{"compound": "MgFeO2", "space_group": "C2/c", "method": "r²SCAN+U", "volume [Å³/atom]": 9.8}
{"compound": "La2HgZrO6", "space_group": "Pnnm", "method": "r²SCAN", "volume [Å³/atom]": 16.2}